compound; system; method; remark; thermochemical threshold at 0 K [eV]
gas-phase ion-pair formation e⁻ + PtMe3(NH2) → PtMe2(NH2)⁺ + CH3⁻ + e⁻; -; CCSD(T)//ωB97X-D3(BJ); not checked against measurements; 9.32
gas-phase dissociative ionization e⁻ + Y(NMe2)3 → Y(NMe2)2⁺ + NMe2 + 2 e⁻; -; ωB97M-V//ωB97X-D3(BJ); not checked against measurements; 8.69
gas-phase dissociative ionization e⁻ + Mo(CO)5(NMe3) → Mo(CO)4(NMe3)⁺ (rearranged) + CO + 2 e⁻; -; r²SCAN-D4//ωB97X-D3(BJ); not checked against measurements; 8.92
gas-phase dissociative electron attachment e⁻ + WO2(NEt2)2 → WO2(NEt2)⁻ + NEt2; -; PBE0-D3(BJ)//ωB97X-D3(BJ); not checked against measurements; 2.20
gas-phase dissociative electron attachment e⁻ + Mn(allyl)2 → Mn(allyl) + allyl⁻; -; CCSD(T)//ωB97X-D3(BJ); "not checked against measurements; some of this molecule's thresholds have a large triples correction; a ground state's spin is unsure"; 1.73
gas-phase dissociative ionization e⁻ + SiMe(NMe2)3 → SiMe(NMe2)2 + NMe2⁺ (rearranged) + 2 e⁻; -; B2GP-PLYP-D3(BJ)//ωB97X-D3(BJ); not checked against measurements; 9.90
the gas-phase dissociative ionization e⁻ + Zr(vinyl)(NMe2)3 → Zr(NMe2)3 + C2H3⁺ + 2 e⁻; -; r²SCAN-D4//ωB97X-D3(BJ); not checked against measurements; 12.06
gas-phase dissociative electron attachment e⁻ + Ni(MeCp)(OH) → Ni(OH)⁻ + MeCp; -; CCSD(T)//ωB97X-D3(BJ); "not checked against measurements; a ground state's spin is unsure"; 2.81
gas-phase dissociative electron attachment e⁻ + SiMe3(CH2tBu) → SiMe2(CH2tBu) + CH3⁻; -; CCSD(T)//ωB97X-D3(BJ); not checked against measurements; 3.83
gas-phase dissociative ionization e⁻ + S(OtBu)2 → S(OtBu)⁺ (as loosely held pieces) + OtBu + 2 e⁻; -; ωB97M-V//ωB97X-D3(BJ); not checked against measurements; 10.66
gas-phase dissociative ionization e⁻ + RhCp(CO)(thf) → Rh(CO)(thf) + Cp⁺ + 2 e⁻; thf: tetrahydrofuran; r²SCAN-D4//ωB97X-D3(BJ); not checked against measurements; 11.10
gas-phase dissociative ionization e⁻ + InH2(NMe2) → InH2 + NMe2⁺ (rearranged) + 2 e⁻; -; r²SCAN-D4//ωB97X-D3(BJ); not checked against measurements; 8.46
gas-phase ion-pair formation e⁻ + In(NMe2)3 → In(NMe2)2⁻ + NMe2⁺ (rearranged) + e⁻; -; ωB97M-V//ωB97X-D3(BJ); not checked against measurements; 6.07
gas-phase dissociative electron attachment e⁻ + MgCp(NHtBu) → MgCp + NHtBu⁻; -; r²SCAN-D4//ωB97X-D3(BJ); not checked against measurements; 2.43
gas-phase dissociative ionization e⁻ + Co(CO)2(NO)(NMe3) → Co(CO)(NO)(NMe3) + CO⁺ + 2 e⁻; -; r²SCAN-D4//ωB97X-D3(BJ); not checked against measurements; 15.54
gas-phase dissociative electron attachment e⁻ + HfCl2(NEtMe) → HfCl(NEtMe) + Cl⁻; -; CCSD(T)//ωB97X-D3(BJ); "not checked against measurements; the spin-orbit correction may lower a closed shell slightly too much"; 1.52
the gas-phase dissociative ionization e⁻ + W(CO)4(NCMe) → W(CO)4⁺ + MeCN + 2 e⁻; NCMe: acetonitrile; PBE0-D3(BJ)//ωB97X-D3(BJ); not checked against measurements; 9.91
gas-phase ion-pair formation e⁻ + Y(NHMe)3 → Y(NHMe)2⁺ + NHMe⁻ + e⁻; -; B2GP-PLYP-D3(BJ)//ωB97X-D3(BJ); not checked against measurements; 8.72
gas-phase dissociative ionization e⁻ + BMe2(Me-amd) → BMe(Me-amd)⁺ + CH3 + 2 e⁻; Me-amd: N,N'-dimethylacetamidinato; r²SCAN-D4//ωB97X-D3(BJ); not checked against measurements; 8.34
gas-phase dissociative electron attachment e⁻ + VCp(OH) → VCp⁻ + OH; -; r²SCAN-D4//ωB97X-D3(BJ); "not checked against measurements; a ground state's spin is unsure"; 4.82
gas-phase dissociative ionization e⁻ + V(O)Et3 → VEt3⁺ (rearranged) + O + 2 e⁻; -; B2GP-PLYP-D3(BJ)//ωB97X-D3(BJ); "not checked against measurements; spin-contaminated"; 13.41
the gas-phase dissociative ionization e⁻ + NbCl4(SMe) → NbCl4 + SMe⁺ (rearranged) + 2 e⁻; -; CCSD(T)//ωB97X-D3(BJ); "not checked against measurements; some of this molecule's thresholds have a large triples correction"; 10.04
the gas-phase dissociative ionization e⁻ + AsMe2Ph → AsMePh⁺ + CH3 + 2 e⁻; -; CCSD(T)//ωB97X-D3(BJ); not checked against measurements; 9.90
gas-phase dissociative ionization e⁻ + Ir(NMe2)3 → Ir(NMe2)2 + NMe2⁺ (rearranged) + 2 e⁻; -; B2GP-PLYP-D3(BJ)//ωB97X-D3(BJ); not checked against measurements; 8.88